Computed values

Within r²SCAN+rVV10, chalcopyrite BeSiAs2 [I-42d] (temperature: 900) is found to have a lattice thermal conductivity along the most conductive direction at 900 K (BTE, r2SCAN) of 30.27 W/mK, an isotope-pure κph at T = 900 K, averaged over directions (BTE, r2SCAN) of 29.79 W/mK, a fractional four-phonon contribution to the inverse lifetime of heat-carrying phonons at 900 K from Boltzmann transport theory at the r2SCAN level of 27.8 %, a MFP below which phonons contribute 50% of κ_lat at 900 K (r²SCAN, BTE) of 150.0 nm, a r2SCAN-BTE κl ∥ a at 900 K of 29.48 W/mK and a κ_lat,b (900 K, BTE, r2SCAN) of 29.48 W/mK.
CrGeO4 [I41md] (temperature: 900) was studied in r²SCAN (remark: without scattering by electrons or spins), where its lattice thermal conductivity along the most conductive direction at 900 K (BTE, r2SCAN) equals 9.25 W/mK, its isotope-pure κph at T = 900 K, averaged over directions (BTE, r2SCAN) equals 7.93 W/mK, its r2SCAN-BTE κl ∥ a at 900 K equals 7.20 W/mK, its κ_lat,b (900 K, BTE, r2SCAN) equals 7.20 W/mK and its κL,c(900 K) from DFT (r2SCAN) + phonon BTE equals 9.25 W/mK.